rev-vdW-DF2 run on CH3CH(CH3)C(CH3)CH3 on CsCl-type RuSi(110) terminated by both Ru and Si finished: net atoms-in-molecules (AIM) charge of the adsorbate = -0.52 e, adsorption-induced work function shift Δφ for a surface area of 0.97 nm² per adsorbate = -0.86 eV, highest-frequency harmonic mode of the adsorbate = 3037 cm⁻¹
transition-state theory on rev-vdW-DF2//r2SCAN+rVV10 run on bare C54-TiSi2(001), reaction [C5H4N]* + MoO2Cl2 → Cl* + [C5H4N]MoO2Cl* at a full inhibitor layer of pyridine (bound by pyridine → C5H4N* + H*; 3.8 per nm²), 1.57 nm² cell, gas at 10 Pa (remark: not checked against measurements; from a constrained structure, not a true saddle; the adsorbed precursor is ionized, so this holds only at about one per cell; the slab has a lower form; with estimated vibrations) finished: log10(k/s⁻¹) from the adsorbed state at 400 °C = 3.4